Compound; Space group; Method; Result
Sr3La2I6Br6; P6/m, no. 175; r²SCAN+rVV10; magnetic moment 0.00 μB per atom
A15 vanadium-gallium; -; DFT (PBE); formation energy -0.17 eV per atom
CsCaBi; P4/nmm; DFT (PBE); "density 4.55 g/cm³; energy above competing phases -109 meV/atom; cohesive energy 2.46 eV/atom"
CaY2Te4; R-3m, no. 166; DFT (PBE); computed least direct gap 1.91 eV